At the transition-state theory on r2SCAN+rVV10 (no better than guessing on published processes) level, the initial uptake of MoO2Cl2 after the inhibitor aniline (100 Pa; a full layer wherever it stays) on uncovered Mo(110) compared with a NH$_2$/NH$_3$ (3:1)-terminated AlN(0001) surface, one group per top Al atom (precursor at 10 Pa) (remark: this method missed its lab check on sticking probabilities; first steps on ideal surfaces, not a film's selectivity; the limits are for a further step that takes 1 s or no time; this approach missed its lab check on selectivity; uptake on AlN is rough; uptake on Mo(110) may be too high) shows a lower limit of log10 of the uptake rate on Mo(110) over that on AlN (250 °C) of -5.4, a lower limit of log10 of the uptake rate on Mo(110) over that on AlN (400 °C) of -6.3, a lower limit of log10 of the uptake rate on Mo(110) over that on AlN (550 °C) of -5.0, a upper limit of log10 of the uptake rate on Mo(110) over that on AlN (250 °C) of 5.4, a upper limit of log10 of the uptake rate on Mo(110) over that on AlN (400 °C) of 5.5 and a upper limit of log10 of the uptake rate on Mo(110) over that on AlN (550 °C) of 5.3.